When the reaction H2O* + Cl* → HCl* + OH* on Al-terminated Al3Ta(110) is calculated with rev-vdW-DF2 (remark: this method missed its lab check; a lower minimum lies just before the saddle), the activation barrier with respect to the separately adsorbed reactants is 0.46 eV.
When the reaction Mo((CH3)3CN)2(N(CH3)2)2* + O* → Mo(CH3C(CH2)(CH3)N)((CH3)3CN)(N(CH3)2)2* + OH* on Mo(110) is calculated with RPBE//rev-vdW-DF2, the activation barrier with respect to the separately adsorbed reactants is 1.47 eV.
We ran optB88-vdW//rev-vdW-DF2 on the reaction Rh(MeCp)(chd)* + O* → Rh(chd)* + cyclo[C(CH3)(O)CHCHCHCH]* on Rh(111) (chd: 1,3-cyclohexadiene) (remark: the same calculation in rev-vdW-DF2 missed its lab check; the path may rise further; only an estimate, as no saddle converged) and found that its activation barrier with respect to the separately adsorbed reactants is 0.23 eV.
When the elementary step CH3NCCH2* + O* → CH2CNCH2* + OH* on Cu(111) is calculated with rev-vdW-DF2 (remark: this method missed its lab check), the activation barrier with respect to the separately adsorbed reactants is 0.65 eV.
We ran optB88-vdW//rev-vdW-DF2 on the reaction Ru(PhEt)* + O* → Ru* + cyclo[C(CH2CH3)(O)CHCHCHCHCH]* on Ru(0001) (PhEt: ethylbenzene) (remark: the same calculation in rev-vdW-DF2 missed its lab check; only an estimate, as no saddle converged) and found that its activation barrier with respect to the separately adsorbed reactants is 2.17 eV.
When the reaction MoI4* + SiH3* → MoI3* + SiH3I* on Si-terminated Mo3Si(110) is calculated with RPBE//rev-vdW-DF2 (remark: a lower minimum lies just before the saddle; only an estimate, as no saddle converged), the activation barrier with respect to the separately adsorbed reactants is 1.01 eV.
When the elementary step IrCl(CO)3* + O* → IrCl(CO)2* + CO2* on Ir(111) is calculated with rev-vdW-DF2 (remark: this method missed its lab check; the saddle is only one stage's, and another may be higher; DFT didn't follow the whole path), the activation barrier with respect to the separately adsorbed reactants is 1.19 eV.
When the reaction Ti(C2H5)I3* + H* → TiI3* + C2H6* on Al-terminated γ-TiAl(110) is calculated with optB88-vdW//rev-vdW-DF2 (remark: the same calculation in rev-vdW-DF2 missed its lab check; a much lower path may exist), the activation barrier with respect to the separately adsorbed reactants is 1.44 eV.
We ran optB88-vdW//rev-vdW-DF2 on the reaction H2O* + O* → 2 OH* on Ni/Si-terminated NiSi(010) (axes b < a < c) (remark: the same calculation in rev-vdW-DF2 missed its lab check) and found that its activation barrier with respect to the separately adsorbed reactants is 0.13 eV.
We ran optB88-vdW//rev-vdW-DF2 on the reaction RuCp2* + H* → Ru(Cp)* + CpH* on Al-terminated RuAl(100) (remark: the same calculation in rev-vdW-DF2 missed its lab check; the path may rise further; only an estimate, as no saddle converged) and found that its activation barrier with respect to the separately adsorbed reactants is 1.76 eV.
We ran RPBE//rev-vdW-DF2 on the reaction WO2Cl2* + SiI3* → WO2Cl* + SiClI3* on the Si-terminated tetragonal WSi2(112) surface (remark: only an estimate, as no saddle converged; further bonds break past the saddle) and found that its activation barrier with respect to the separately adsorbed reactants is 1.53 eV.
We ran rev-vdW-DF2 on the reaction Al(CH3CH(CH2)CH3)3* + Ni(tmeda)Cl2* → Al(CH3CH(CH2)CH3)3Cl* + Ni(tmeda)Cl* on Al/Ni-terminated NiAl(110) (tmeda: tetramethylethylenediamine) (remark: this method missed its lab check; only an estimate, as no saddle converged) and found that its activation barrier with respect to the separately adsorbed reactants is 0.10 eV.
We ran RPBE//rev-vdW-DF2 on acac(ads) + N2H4(ads) → Hacac(ads) + NH2NH(ads) on Ni(111) (Hacac: acetylacetone (enol), acac: acetylacetonate) and found that its activation barrier with respect to the separately adsorbed reactants is 0.55 eV.
When the reaction SiI* + H* → HI* + Si* on Si-terminated NiSi2(111) is calculated with optB88-vdW//rev-vdW-DF2 (remark: the same calculation in rev-vdW-DF2 missed its lab check; the top lies below the separated reactants or products), the activation barrier with respect to the separately adsorbed reactants is 0.95 eV.
We ran r2SCAN+rVV10//rev-vdW-DF2 on the reaction WH2Cp2* + H* → WH2(Cp)* + CpH* on W(110) (remark: the same calculation in rev-vdW-DF2 missed its lab check; the barrier may be far too high, as the path may not begin at the reactant's lowest pose; only an estimate, as no saddle converged) and found that its activation barrier with respect to the separately adsorbed reactants is 1.68 eV.
We ran RPBE//rev-vdW-DF2 on the reaction of adsorbed SiH4 with adsorbed Br to form adsorbed SiH3 and HBr on the Si-terminated (210) surface of TiSi (lattice constants b < c < a) (remark: only an estimate, as no saddle converged) and found that its activation barrier with respect to the separately adsorbed reactants is 1.44 eV.
We ran optB88-vdW//rev-vdW-DF2 on the reaction Al(CH3)2Cl* + TiF4* → Al(CH3)2ClF* + TiF3* on the Al-terminated Al3Ti(110) surface (remark: the same calculation in rev-vdW-DF2 missed its lab check; an adsorbate has partly split; only an estimate, as no saddle converged) and found that its activation barrier with respect to the separately adsorbed reactants is 1.00 eV.
When the elementary step *IrCl2 + *H → *IrCl + *HCl on the Si-terminated (011) surface of IrSi (b < a < c setting) is calculated with optB88-vdW//rev-vdW-DF2 (remark: the same calculation in rev-vdW-DF2 missed its lab check), the activation barrier with respect to the separately adsorbed reactants is 1.07 eV.
We ran optB88-vdW//rev-vdW-DF2 on the reaction CuCl* + Al* → AlCl* + Cu* on Al-terminated θ-CuAl2(001) (remark: the same calculation in rev-vdW-DF2 missed its lab check; the saddle is only one stage's, and another may be higher; DFT didn't follow the whole path) and found that its activation barrier with respect to the separately adsorbed reactants is 0.57 eV.
We ran rev-vdW-DF2 on SiBr* + H* → HBr* + Si* on the silicon-terminated (10-12) surface of NbSi2 (remark: this method missed its lab check; the saddle has no imaginary mode on a rigid slab) and found that its activation barrier with respect to the separately adsorbed reactants is 1.86 eV.
When the elementary step CH3CH(CH)NC(CH3)NCH(CH2)CH3* + O* → CH3CH(CH)NC(CH3)NCH(CH)CH3* + OH* on Co(0001) is calculated with RPBE//rev-vdW-DF2 (remark: the barrier may be far too high, as the path may not begin at the reactant's lowest pose), the activation barrier with respect to the separately adsorbed reactants is 1.32 eV.
We ran r2SCAN+rVV10//rev-vdW-DF2 on the reaction Mo(N(CH3)2)* + H* → Mo* + HN(CH3)2* on Mo/N-terminated β-Mo2N(001) (remark: the same calculation in rev-vdW-DF2 missed its lab check; the saddle is only one stage's, and another may be higher; DFT didn't follow the whole path) and found that its activation barrier with respect to the separately adsorbed reactants is 1.34 eV.
When the reaction Ti(CH3)2* + H* → Ti(CH3)* + CH4* on N/Ti-terminated TiN(100) is calculated with optB88-vdW//rev-vdW-DF2 (remark: the same calculation in rev-vdW-DF2 missed its lab check; a lower minimum lies just before the saddle; only an estimate, as no saddle converged), the activation barrier with respect to the separately adsorbed reactants is 0.52 eV.
When the reaction RuH* + H* → Ru* + H2* on Ru/Si-terminated CsCl-type RuSi(110) is calculated with RPBE//rev-vdW-DF2 (remark: a lower path, on which other bonds change too, may exist), the activation barrier with respect to the separately adsorbed reactants is 1.26 eV.